Crystal, System, Functional, Remark, Result
a-InGaZnO₄ at a low density of 5.53 g/cm³, "Ga atom (bonded to 4 O and 1 H; to 4 O without the defect; 1.80 Å from the defect) at interstitial H (charge -1; as H on metal; nearest metals Zn at 1.7 Å, Ga at 1.8 Å, Zn at 2.2 Å, Ga at 2.9 Å and Ga at 3.1 Å)", r2SCAN meta-GGA, such values missed their lab check; a learned potential made the glass; usually not the lowest form at this charge, ⁷¹Ga quadrupolar coupling constant C_Q -10.3 MHz; quadrupole asymmetry parameter η 0.68
a-InGaO (In:Ga = 1:2), "Ga atom (bonded to 4 O at 1.80 to 1.86 Å), defect-free, melt-quenched sample 2", LAK on r2SCAN geometries, such values missed their lab check; a learned potential made the glass, ⁷¹Ga quadrupolar coupling constant C_Q 17.7 MHz
a-GaZnO (Ga:Zn = 5:1), "Ga atom (bonded to 4 O; 3.49 Å from the defect) at an O vacancy holding one H (charge -1; as H on metal; the missing O was bonded to 3 Ga; nearest metals Ga at 1.6 Å, Ga at 1.8 Å, Ga at 2.1 Å, Ga at 3.4 Å and Ga at 3.4 Å)", LAK on r2SCAN geometries, "such values missed their lab check; a learned potential made the glass; metals trap two of the electrons, and in HSE06 such forms are almost never as stable as charge +1", ⁷¹Ga quadrupolar coupling constant C_Q 21.3 MHz
amorphous form of Ga₂O₃, "Ga atom (bonded to 4 O; 3.01 Å from the defect) at interstitial H (charge +1; as a hydroxyl; nearest metals Ga at 2.5 Å, Ga at 2.6 Å, Ga at 2.9 Å, Ga at 3.0 Å and Ga at 3.3 Å)", HSE06 on r2SCAN geometries, such values missed their lab check; a learned potential made the glass, ⁷¹Ga quadrupolar coupling constant C_Q 11.1 MHz
amorphous In-Ga-Zn oxide (In:Ga:Zn = 1:3:2), "Ga atom (neighbours O at 1.85, 1.95, 2.05 and 2.07 Å; H at 1.55 Å; nearest metal Ga at 3.06 Å; 1.55 Å from the defect) at interstitial H (charge -1; as H on metal; nearest metals Ga at 1.5 Å, Zn at 2.6 Å, Ga at 3.0 Å, Ga at 3.0 Å and Ga at 3.1 Å)", r2SCAN meta-GGA, such values missed their lab check; a learned potential made the glass; usually not the lowest form at this charge, ⁷¹Ga quadrupolar coupling constant C_Q -40.0 MHz; quadrupole asymmetry parameter η 0.28
a-InGaO (In:Ga = 1:5), "Ga atom (bonded to 4 O at 1.80 to 1.87 Å), defect-free, melt-quenched sample 2", r2SCAN meta-GGA, such values missed their lab check; a learned potential made the glass, ⁷¹Ga quadrupolar coupling constant C_Q 17.8 MHz; quadrupole asymmetry parameter η 0.73
amorphous oxide with a metal composition of In:Ga:Zn = 2:2:1, "Ga atom (bonded to 4 O at 1.80 to 1.89 Å), defect-free, melt-quenched sample 8", HSE06 on r2SCAN geometries, such values missed their lab check; a learned potential made the glass, ⁷¹Ga quadrupolar coupling constant C_Q 20.9 MHz
amorphous oxide with a metal composition of In:Ga:Zn = 3:1:2, "Ga atom (bonded to 4 O; 3.27 Å from the defect) at an O vacancy holding two H (charge 0; as two H on metals; the missing O was bonded to 2 In and 1 Ga; nearest metals Ga at 1.8 Å, In at 2.1 Å, In at 2.4 Å, Ga at 3.4 Å and Zn at 3.5 Å)", HSE06 on r2SCAN geometries, such values missed their lab check; a learned potential made the glass, ⁷¹Ga quadrupolar coupling constant C_Q -18.2 MHz
amorphous In-Ga-Zn oxide (In:Ga:Zn = 1:2:1), "Ga atom (neighbours O at 1.75, 1.83, 1.84 and 2.17 Å; nearest metal Ga at 2.77 Å; 2.64 Å from the defect) at an O vacancy (charge +2; the missing O was bonded to 3 Ga; nearest metals Ga at 2.5 Å, Ga at 2.6 Å, Ga at 2.8 Å, Zn at 3.5 Å and Ga at 3.6 Å)", LAK on r2SCAN geometries, such values missed their lab check; a learned potential made the glass; includes a lasting rearrangement of the glass, ⁷¹Ga quadrupolar coupling constant C_Q 45.4 MHz; quadrupole asymmetry parameter η 0.39
amorphous In-Ga-Zn oxide (In:Ga:Zn = 1:3:6), "Ga atom (bonded to 4 O; 3.52 Å from the defect) at an O vacancy holding two H (charge +2; as one H on metal and a hydroxyl; the missing O was bonded to 1 In, 1 Ga and 2 Zn; nearest metals Ga at 1.9 Å, Zn at 2.0 Å, Zn at 2.2 Å, In at 3.1 Å and Ga at 3.5 Å)", HSE06 on r2SCAN geometries, such values missed their lab check; a learned potential made the glass, ⁷¹Ga quadrupolar coupling constant C_Q 21.6 MHz
amorphous In-Ga oxide (In:Ga = 1:1), "Ga atom (bonded to 5 O; 3.22 Å from the defect) at an O vacancy holding two H (charge 0; as two H on metals; the missing O was bonded to 1 In and 2 Ga; nearest metals Ga at 1.9 Å, Ga at 2.0 Å, In at 2.2 Å, In at 3.2 Å and Ga at 3.2 Å)", HSE06 on r2SCAN geometries, "such values missed their lab check; a learned potential made the glass; the sign means little, as η is near 1", ⁷¹Ga quadrupolar coupling constant C_Q -19.6 MHz
amorphous oxide with a metal composition of In:Ga:Zn = 1:4:1, "Ga atom (neighbours O at 1.86, 1.87 and 1.88 Å; H at 1.62 Å; nearest metal Ga at 3.01 Å; 1.62 Å from the defect) at an O vacancy holding one H (charge -1; as H on metal; the missing O was bonded to 3 Ga; nearest metals Ga at 1.8 Å, Ga at 2.2 Å, Ga at 2.4 Å, Ga at 2.8 Å and Zn at 3.2 Å)", r2SCAN meta-GGA, "such values missed their lab check; a learned potential made the glass; it may ionize in a larger cell; metals trap two of the electrons, and in HSE06 such forms are almost never as stable as charge +1", ⁷¹Ga quadrupolar coupling constant C_Q 17.8 MHz; quadrupole asymmetry parameter η 0.63
a-InGaO (In:Ga = 3:1), "Ga atom (bonded to 5 O at 1.82 to 2.06 Å), defect-free, melt-quenched sample 2", LAK on r2SCAN geometries, such values missed their lab check; a learned potential made the glass, ⁷¹Ga quadrupolar coupling constant C_Q -17.6 MHz
amorphous In-Ga-Zn oxide (In:Ga:Zn = 4:2:3), "Ga atom (bonded to 4 O; 2.54 Å from the defect) at interstitial H (charge -1; as H on metal; nearest metals In at 1.8 Å, In at 2.1 Å, Zn at 2.5 Å, Ga at 2.5 Å and Zn at 3.2 Å)", LAK on r2SCAN geometries, such values missed their lab check; a learned potential made the glass; usually not the lowest form at this charge, ⁷¹Ga quadrupolar coupling constant C_Q 24.3 MHz
amorphous In-Ga-Zn oxide (In:Ga:Zn = 4:1:1), "Ga atom (bonded to 5 O; 3.21 Å from the defect) at an O vacancy holding one H (charge +1; as H on metal; the missing O was bonded to 2 In and 2 Ga; nearest metals Ga at 1.8 Å, Ga at 2.0 Å, In at 2.3 Å, In at 2.4 Å and Ga at 3.4 Å)", r2SCAN meta-GGA, such values missed their lab check; a learned potential made the glass, ⁷¹Ga quadrupolar coupling constant C_Q 25.7 MHz; quadrupole asymmetry parameter η 0.39
a-GaZnO (Ga:Zn = 2:1), "Ga atom (bonded to 4 O; 2.91 Å from the defect) at an O vacancy holding one H (charge -1; as H on metal; the missing O was bonded to 2 Ga and 2 Zn; nearest metals Ga at 1.1 Å, Ga at 1.7 Å, Zn at 2.5 Å, Ga at 3.2 Å and Zn at 3.4 Å)", HSE06 on r2SCAN geometries, "such values missed their lab check; a learned potential made the glass; metals trap two of the electrons, and in HSE06 such forms are almost never as stable as charge +1; includes a lasting rearrangement of the glass", ⁷¹Ga quadrupolar coupling constant C_Q -10.8 MHz